Computed values

## ZnLiNaSe2 (C2/m)
r2SCAN results
average volume per atom: 22.2 A^3/atom

## Ti4Mo3 (Cm), (010) surface, 7.9 Å film
r2SCAN results
avg. NN distance rNN: 2.580 angstrom
slab thickness d between the centres of the outermost atoms: 6.266 angstrom
shortest interatomic contact: 2.452 angstrom